{"formula": "unmodified aluminum (111)", "case": "ordered monolayer of the phosphonic acid C18H39O3P (R-PO(OH)2 → RPO3H* + ½ H2, R = octadecyl), surface density 3.63 molecules per nm², 1 in each cell", "xc": "optB88-vdW on rev-vdW-DF2 geometries", "remark": "not checked against measurements; a thicker slab binds a little more weakly", "reaction energy per molecule (from the uncoated surface and the gas, negative if favourable) [eV]": -4.75}
{"formula": "unmodified platinum (111)", "case": "ordered monolayer of the carboxylic acid C12H25NO2 (R-COOH → RCOO* + ½ H2, R = 11-aminoundecyl), surface density 3.75 molecules per nm², 1 in each cell", "xc": "BEEF-vdW on rev-vdW-DF2 geometries", "remark": "not checked against measurements", "reaction energy per molecule (from the uncoated surface and the gas, negative if favourable) [eV]": -0.77, "work function of the uncoated surface [eV]": 5.92}
{"formula": "uncovered (10-10) surface of hexagonal wurtzite-type ZnO", "case": "ordered monolayer of the carboxylic acid C8H8O2 (R-COOH → RCOO* + H*, R = benzyl, H* on a surface anion), surface density 3.98 molecules per nm², 2 in each cell", "xc": "r²SCAN+rVV10 on rev-vdW-DF2 geometries", "remark": "not checked against measurements", "reaction energy per molecule (from the uncoated surface and the gas, negative if favourable) [eV]": -2.71}
{"formula": "hydroxylated rutile SnO2(110), with 4.7 terminal OH and 4.7 bridging OH per nm²", "case": "ordered monolayer of the aminosilane C14H16F17NSi (O-H* + R-SiMe2(NMe2) → O-SiMe2R* + HNMe2, R = 1H,1H,2H,2H-perfluorodecyl), surface density 2.33 molecules per nm², 1 in each cell", "xc": "r²SCAN+rVV10 on rev-vdW-DF2 geometries", "remark": "not checked against measurements; sensitive to the slab's thickness", "reaction energy per molecule (from the uncoated surface and the gas, negative if favourable) [eV]": -1.47}